First-principles data

PbCuF4 [C2/m]
functional: SevenNet-l3i5 (machine-learned potential)
shear modulus (Hill average): 16.54 GPa
Young's modulus (Hill average): 42.96 GPa
Poisson's ratio (Hill average): 0.299
longitudinal speed of sound in a polycrystal: 3.101 km/s
transverse speed of sound in a polycrystal: 1.661 km/s
elastic Debye temperature: 219.2 K

In₂MoO₈Sn [Cmmm]
functional: PET-MAD-S 1.6 (machine-learned potential)
shear modulus (Hill average): 79.43 GPa
Young's modulus (Hill average): 208.1 GPa
Poisson's ratio (Hill average): 0.310
longitudinal speed of sound in a polycrystal: 6.692 km/s
transverse speed of sound in a polycrystal: 3.513 km/s
elastic Debye temperature: 506.6 K

Br₃ClH₄Yb₄ [I4mm]
functional: DFT-r2SCAN
shear modulus (Hill average): 18.29 GPa
Young's modulus (Hill average): 43.55 GPa
energy of mixing from YbHCl and YbHBr in the P4/nmm structure: 4.659 meV/atom
Poisson's ratio (Hill average): 0.190
longitudinal speed of sound in a polycrystal: 2.608 km/s
transverse speed of sound in a polycrystal: 1.613 km/s

Pt₃VZn₅ [Imm2]
functional: MACE-MPA-0 (machine-learned potential)
shear modulus (Hill average): 51.75 GPa
Young's modulus (Hill average): 138.9 GPa
highest zone-centre vibration of the computed cell: 226.3 cm⁻¹
Poisson's ratio (Hill average): 0.342
longitudinal speed of sound in a polycrystal: 4.195 km/s
transverse speed of sound in a polycrystal: 2.057 km/s

Rh₂Sc₃ [P-3m1]
functional: PET-OMat-S (machine-learned potential)
shear modulus (Hill average): 27.06 GPa
Young's modulus (Hill average): 74.61 GPa
elastic constant C11: 140.3 GPa
elastic constant C12: 83.19 GPa
elastic constant C13: 87.11 GPa
elastic constant C33: 125.1 GPa

Cs4AsP5 [Cm]
functional: PET-OMat-S (machine-learned potential)
shear modulus (Hill average): 7.44 GPa
Young's modulus (Hill average): 18.78 GPa
highest zone-centre vibration of the computed cell: 486.7 cm⁻¹
Poisson's ratio (Hill average): 0.262
longitudinal speed of sound in a polycrystal: 2.651 km/s
transverse speed of sound in a polycrystal: 1.504 km/s

ordered InSb₀.₅P₀.₅ [P-4m2]
functional: DFT (LDA)
shear modulus (Hill average): 25.72 GPa
Young's modulus (Hill average): 66.96 GPa
Poisson's ratio (Hill average): 0.302
longitudinal speed of sound in a polycrystal: 4.076 km/s
transverse speed of sound in a polycrystal: 2.172 km/s
elastic Debye temperature: 234.8 K

GaMgPd [P-62m]
functional: PET-OMAD-S (machine-learned potential)
shear modulus (Hill average): 37.95 GPa
Young's modulus (Hill average): 99.90 GPa
elastic constant C11: 163.3 GPa
elastic constant C12: 82.58 GPa
elastic constant C13: 74.60 GPa
elastic constant C33: 85.90 GPa